Simulation summary

When Zr3AuN (Cmcm) is calculated with DFT-r2SCAN, the 4d orbital population per Zr atom (occupied states) is 2.9, the DOS-weighted average of E − E_F over occupied Zr 4d states is -2.31 eV, the 5d orbital population per Au atom (occupied states) is 9.4, the DOS-weighted average of E − E_F over occupied Au 5d states is -5.43 eV, the 2p orbital population per N atom (occupied states) is 4.1 and the DOS-weighted average of E − E_F over occupied N 2p states is -4.89 eV.
When BaPd2AsP (I4/mmm, No. 139) is calculated with DFT-r2SCAN, the bulk modulus B is 73 GPa.